Computed values

| crystal | space group | functional | result |
|---|---|---|---|
| CaAs2P | P-1 | r²SCAN | As 4s orbital occupancy per atom 1.7; band center ε_4s − EF of occupied As states -11.03 eV; As 4p orbital occupancy per atom 3.8; band center ε_4p − EF of occupied As states -3.29 eV; P 3p orbital occupancy per atom 3.4; band center ε_3p − EF of occupied P states -4.76 eV |
| Ti3Ru2Zn | P4/mmm | r²SCAN | interband part of Im ε(ω) at a photon energy of 0.5 eV 43; interband part of Im ε(ω) at a photon energy of 0.75 eV 30; interband part of Im ε(ω) at a photon energy of 1 eV 31; interband part of Im ε(ω) at a photon energy of 1.25 eV 31; interband part of Im ε(ω) at a photon energy of 1.5 eV 32; interband part of Im ε(ω) at a photon energy of 2 eV 30 |